Computed values

Formula & Symmetry & Method & Remark & Result & experimental value \\
\hline
CuGeSiP3 & Cm & Boltzmann equation in the hybrid HSE06 & - & ratio of coherences' conductivity κ_C to total lattice thermal conductivity at 300 K (Boltzmann equation, HSE06) 0.25 %; ratio of maximum to minimum directional lattice thermal conductivity at 300 K from the Boltzmann transport equation with HSE06 1.60; lowest directional lattice thermal conductivity at 300 K from the Boltzmann transport equation with HSE06 20.72 W m-1 K-1; mean relative phonon linewidth at 300 K (BTE, HSE06) 0.80 %; directionally averaged HSE06 κ_L at 300 K 26.1 W m-1 K-1 & - \\
AlSb & - & Boltzmann equation in the hybrid HSE06 & - & ratio of coherences' conductivity κ_C to total lattice thermal conductivity at 300 K (Boltzmann equation, HSE06) 0.40 %; ratio of maximum to minimum directional lattice thermal conductivity at 300 K from the Boltzmann transport equation with HSE06 1.00; lowest directional lattice thermal conductivity at 300 K from the Boltzmann transport equation with HSE06 60.56 W m-1 K-1; mean relative phonon linewidth at 300 K (BTE, HSE06) 0.16 %; average lattice thermal conductivity at 300 K from the Boltzmann transport equation (HSE06) 60.56 W m-1 K-1; HSE06 mean lattice thermal conductivity κ_lat at 300 K including boundary scattering in 50 nm grains 11.6 W m-1 K-1 & thermal conductivity 0.56 W/(cm K) \\
FeV(PO4)2F2 & P-1 & Boltzmann equation in the hybrid HSE06 & - & ratio of coherences' conductivity κ_C to total lattice thermal conductivity at 300 K (Boltzmann equation, HSE06) 11.65 %; mean relative phonon linewidth at 300 K (BTE, HSE06) 2.89 % & - \\
Ge2Te3 & P-31m & Boltzmann equation in the hybrid HSE06+D3 & relaxed again to a c axis 8% shorter than its try's & ratio of coherences' conductivity κ_C to total lattice thermal conductivity at 300 K (Boltzmann equation, HSE06) 6.71 %; mean fractional phonon linewidth ⟨Γ/ω⟩ at T = 300 K from HSE06 2.2 % & - \\
Sc4In2O9 & P-3c1 & Boltzmann equation in the hybrid HSE06 & - & ratio of coherences' conductivity κ_C to total lattice thermal conductivity at 300 K (Boltzmann equation, HSE06) 6.00 %; ratio of maximum to minimum directional lattice thermal conductivity at 300 K from the Boltzmann transport equation with HSE06 1.07; lowest directional lattice thermal conductivity at 300 K from the Boltzmann transport equation with HSE06 9.04 W m-1 K-1; mean relative phonon linewidth at 300 K (BTE, HSE06) 1.70 %; directionally averaged HSE06 κ_L at 300 K 9.3 W m-1 K-1 & - \\
X2-Y2SiO5 & C2/c & Boltzmann equation in the hybrid HSE06 & - & ratio of coherences' conductivity κ_C to total lattice thermal conductivity at 300 K (Boltzmann equation, HSE06) 12.93 %; ratio of maximum to minimum directional lattice thermal conductivity at 300 K from the Boltzmann transport equation with HSE06 1.12; lowest directional lattice thermal conductivity at 300 K from the Boltzmann transport equation with HSE06 3.55 W m-1 K-1; mean relative phonon linewidth at 300 K (BTE, HSE06) 1.80 %; average lattice thermal conductivity at 300 K from the Boltzmann transport equation (HSE06) 3.81 W m-1 K-1; HSE06 mean lattice thermal conductivity κ_lat at 300 K including boundary scattering in 20 nm grains 1.93 W m-1 K-1 & thermal conductivity 4.4 W/(m K) (monoclinic C2/c, single crystal, 303 K, undoped) \\
grossite (CaAl4O7) & - & Boltzmann equation in the hybrid HSE06 & - & ratio of coherences' conductivity κ_C to total lattice thermal conductivity at 300 K (Boltzmann equation, HSE06) 7.15 %; ratio of maximum to minimum directional lattice thermal conductivity at 300 K from the Boltzmann transport equation with HSE06 1.49; lowest directional lattice thermal conductivity at 300 K from the Boltzmann transport equation with HSE06 8.21 W m-1 K-1; mean relative phonon linewidth at 300 K (BTE, HSE06) 1.19 %; directionally averaged HSE06 κ_L at 300 K 9.79 W m-1 K-1 & - \\
Mg4CdSe5 & R3m & Boltzmann equation in the hybrid HSE06 & - & ratio of coherences' conductivity κ_C to total lattice thermal conductivity at 300 K (Boltzmann equation, HSE06) 1.15 %; ratio of maximum to minimum directional lattice thermal conductivity at 300 K from the Boltzmann transport equation with HSE06 2.22; lowest directional lattice thermal conductivity at 300 K from the Boltzmann transport equation with HSE06 5.39 W m-1 K-1; mean relative phonon linewidth at 300 K (BTE, HSE06) 1.01 %; directionally averaged HSE06 κ_L at 300 K 9.8 W m-1 K-1 & - \\
Zn2SnGeP4 & I-4 & Boltzmann equation in the hybrid HSE06 & - & ratio of coherences' conductivity κ_C to total lattice thermal conductivity at 300 K (Boltzmann equation, HSE06) 0.24 %; ratio of maximum to minimum directional lattice thermal conductivity at 300 K from the Boltzmann transport equation with HSE06 1.00; lowest directional lattice thermal conductivity at 300 K from the Boltzmann transport equation with HSE06 32.86 W m-1 K-1; mean relative phonon linewidth at 300 K (BTE, HSE06) 0.64 %; directionally averaged HSE06 κ_L at 300 K 32.9 W m-1 K-1 & - \\
stannite-type CuZn2InS4 & - & Boltzmann equation in the hybrid HSE06 & - & ratio of coherences' conductivity κ_C to total lattice thermal conductivity at 300 K (Boltzmann equation, HSE06) 1.06 %; ratio of maximum to minimum directional lattice thermal conductivity at 300 K from the Boltzmann transport equation with HSE06 1.02; lowest directional lattice thermal conductivity at 300 K from the Boltzmann transport equation with HSE06 13.38 W m-1 K-1; mean relative phonon linewidth at 300 K (BTE, HSE06) 1.94 %; directionally averaged HSE06 κ_L at 300 K 13.5 W m-1 K-1 & - \\
Na2CdSnS4 & I-4 & Boltzmann equation in the hybrid HSE06 & - & ratio of coherences' conductivity κ_C to total lattice thermal conductivity at 300 K (Boltzmann equation, HSE06) 5.52 %; ratio of maximum to minimum directional lattice thermal conductivity at 300 K from the Boltzmann transport equation with HSE06 1.06; lowest directional lattice thermal conductivity at 300 K from the Boltzmann transport equation with HSE06 2.37 W m-1 K-1; mean relative phonon linewidth at 300 K (BTE, HSE06) 3.08 %; directionally averaged HSE06 κ_L at 300 K 2.4 W m-1 K-1 & - \\
Tb2Se3 & Pnma & Boltzmann equation in the hybrid HSE06 & - & ratio of coherences' conductivity κ_C to total lattice thermal conductivity at 300 K (Boltzmann equation, HSE06) 9.03 %; ratio of maximum to minimum directional lattice thermal conductivity at 300 K from the Boltzmann transport equation with HSE06 1.55; HSE06 lattice thermal conductivity along the least conductive direction at 300 K 1.80 W m-1 K-1; mean relative phonon linewidth at 300 K (BTE, HSE06) 1.40 %; average lattice thermal conductivity at 300 K from the Boltzmann transport equation (HSE06) 2.16 W m-1 K-1 & - \\